1. double perovskite Sr₂CoNbO₆ (Fm3̄m), V(Sr) (q = 0), 40-atom supercell, referenced to the pure elements: mBEEF (remark: doubtful: it includes the strain energy of another functional's geometry) defect formation energy 12.69 eV
2. BaAgAlGe2 (I-4m2): AM05 DOS within ~0.4 eV of EF 0.363 states/eV per atom